Simulation summary

With DFT (r2SCAN), we obtain for NaBaLuF6 in I-4 a density of 4.67 g/cm³, an energy above competing phases of 119 meV/atom and a cohesive energy of 5.32 eV/atom.

Calculations on Sn4As3 in R-3m with r2SCAN+rVV10 yield a density of 6.66 g/cm³, an energy above competing phases of -7 meV/atom, a cohesive energy of 3.38 eV/atom and a states at Fermi level of 0.26 per eV per atom.

Calculations on BaPo2 in P42/mnm with DFT (r2SCAN) yield a density of 5.91 g/cm³, an energy above competing phases of 458 meV/atom and a cohesive energy of 2.93 eV/atom.

Calculations on Ba2PtHg in Fm-3m with DFT (r2SCAN) yield a density of 8.87 g/cm³, an energy above competing phases of 112 meV/atom, a cohesive energy of 3.19 eV/atom and a states at Fermi level of 0.82 per eV per atom.

With DFT (r2SCAN), we obtain for Y2CO in I41/amd a density of 5.61 g/cm³, an energy above competing phases of -56 meV/atom, a cohesive energy of 6.64 eV/atom and a states at Fermi level of 0.03 per eV per atom.

In experiments on AgCl (Fm-3m), the cohesive energy is 127 kcal/mol. In experiments on AgCl (chlorargyrite, rock salt, Fm-3m), the density is 5.571 g/cm³ (299 K, X-ray diffraction). Calculations on CsCl-type AgCl with DFT (r2SCAN) yield a density of 6.08 g/cm³, an energy above competing phases of 122 meV/atom and a cohesive energy of 2.60 eV/atom.

Calculations on LaTcRuSi2 in I-4m2 with DFT (r2SCAN) yield a density of 7.18 g/cm³, an energy above competing phases of 4 meV/atom and a states at Fermi level of 0.51 per eV per atom.

With DFT-PBEsol, we obtain for CaMg7B2 in P3m1 a density of 1.98 g/cm³ and a states at Fermi level of 0.39 per eV per atom.

Measurements on Pb2V2O7 (chervetite, P21/c) find a density of 6.49 g/cm³. Calculations on Pb2V2O7 in P-1 with r2SCAN+rVV10 yield a density of 6.97 g/cm³, an energy above competing phases of 23 meV/atom and a cohesive energy of 5.47 eV/atom.

With DFT (r2SCAN), we obtain for Sr3Rh2Ge2 in I4/mmm a density of 4.91 g/cm³, a cohesive energy of 4.07 eV/atom and a states at Fermi level of 0.47 per eV per atom.

Calculations on LaAuBi in P63/mmc with r2SCAN+rVV10 yield a density of 10.74 g/cm³, an energy above competing phases of 30 meV/atom, a cohesive energy of 4.48 eV/atom and a states at Fermi level of 0.04 per eV per atom.

When WOBr3 (phase not stated) is measured, the density is 5.87 g/cm³. Calculations on WOBr3 in Immm with r2SCAN+D4 yield a density of 5.67 g/cm³.

With DFT (r2SCAN), we obtain for RbCuBeSe2 in I-4m2 a density of 4.85 g/cm³, an energy above competing phases of 70 meV/atom and a cohesive energy of 3.52 eV/atom.

Calculations on Mg2CdIn in P4/mmm with DFT (r2SCAN) yield a density of 5.24 g/cm³, an energy above competing phases of 8 meV/atom, a cohesive energy of 1.83 eV/atom and a states at Fermi level of 0.34 per eV per atom.

Calculations on Mn2ZnAs2 in P-4m2 with r2SCAN+rVV10 yield a density of 5.46 g/cm³, an energy above competing phases of 44 meV/atom and a cohesive energy of 3.27 eV/atom.

With DFT (r2SCAN), we obtain for LiIrS2 in P-3m1 a density of 6.88 g/cm³, an energy above competing phases of -7 meV/atom and a cohesive energy of 4.54 eV/atom.

Calculations on Sc2TcAl in Fm-3m with r2SCAN+rVV10 yield a density of 5.00 g/cm³, an energy above competing phases of 33 meV/atom, a cohesive energy of 5.09 eV/atom and a states at Fermi level of 0.49 per eV per atom.

Calculations on La2PtO2 in P-3m1 with DFT (r2SCAN) yield a density of 8.31 g/cm³ and a cohesive energy of 6.62 eV/atom.

With r2SCAN+rVV10, we obtain for RbN4Br in P4/mmm a density of 2.39 g/cm³, an energy above competing phases of 62 meV/atom and a cohesive energy of 4.21 eV/atom.

With DFT (r2SCAN), we obtain for Ti3Sn2C2 in P-3m1 a density of 6.39 g/cm³, an energy above competing phases of 62 meV/atom, a cohesive energy of 5.82 eV/atom and a states at Fermi level of 0.20 per eV per atom.

Calculations on Y6UO12 in R-3 with DFT (r2SCAN) yield a density of 5.98 g/cm³, an energy above competing phases of -24 meV/atom and a cohesive energy of 7.22 eV/atom.

With r2SCAN+D4, we obtain for AlSbBr5 in P-1 a density of 3.43 g/cm³ and an energy above competing phases of 53 meV/atom.

Calculations on Cs2Au2Cl5 in I-42m with rev-vdW-DF2 yield a density of 5.13 g/cm³, an energy above competing phases of 55 meV/atom and a states at Fermi level of 0.12 per eV per atom.

With DFT-PBE, we obtain for BaHgGe2Se6 in P1 a density of 5.36 g/cm³, an energy above competing phases of 17 meV/atom and a cohesive energy of 3.17 eV/atom.